DFT results

Calculations on Ca2Pt2Cd (space group No. 71) with PBEsol + Boltzmann transport (remark: the same calculation in r2SCAN missed its lab check) yield a ρ_ph along the a axis at 673 K of 19.8 μΩ-cm, a ρ_b(673 K), phonon-limited of 24.4 μΩ-cm, a phonon-limited electrical resistivity along c at 673 K of 31.0 μΩ-cm and a directionally averaged electron-phonon resistivity at 673 K of 24.3 μΩ-cm.